Computed values

VFeIrGe in F-43m, no. 216 by PBE (remark: not the ground state) => calculated energy band gap 0.00 eV